Simulation summary

- antipolar orthorhombic Pbca ZrO2 with a gadolinium cation fraction of 6.25% and a compensating oxygen-vacancy concentration of 1.56% of O sites, epitaxially strained to the (001) plane of the polar phase at +2% biaxial strain, in its own lowest-energy orientation, single Zr30Gd2O63 SQS: r2SCAN+rVV10 cell volume per cation 34.75 Å³, σ_in-plane, mean (+ tensile, − compressive) 6.4 GPa
- bare (101) face of anatase-phase TiO2, reaction MoO2Cl* → MoO2* + Cl* (further dissociation; following MoO2Cl2 → MoO2Cl* + Cl*; the grafted Mo is bonded to two O of the surface), periodic surface cell, 1.16 nm²: RPBE//r2SCAN+rVV10 (remark: not checked against measurements) energy of the products relative to the reactants 0.32 eV, ΔE to the best-site product found 0.07 eV
- Cu-doped (10-13)[1-210] symmetric tilt grain boundary in hcp Ru, on Ru sites, solute coverage 2.25 atoms/nm²: r2SCAN + Landauer transport (remark: this method missed its lab check on pure metals' clean boundaries; may not be converged) solute-induced increase in specific grain boundary resistance 0.097 fΩ m², AR 0.416 fΩ m², ⟨R⟩, average electron reflection probability 42.2 %, Landauer–Büttiker conductance per unit area 1.016 ×10¹⁵ S/m²
- reaction Mo((CH3)3CNH)(NH2)* → Mo((CH3)3CN)(NH2)* + H* on Mo/N-terminated β-Mo2N(001): harmonic transition-state theory on rev-vdW-DF2 (remark: this method missed its lab check on barriers; the program warned about an electronic state; the barrier may be too low, as DFT didn't follow the whole path) log10 of the forward rate coefficient in s⁻¹ at 200 °C 5.7, log10 of the forward rate coefficient in s⁻¹ at 300 °C 7.0, log10 of the forward rate coefficient in s⁻¹ at 400 °C 8.0, log10 of the site-normalized backward rate constant in s⁻¹ at unit coverages, 300 °C 0.3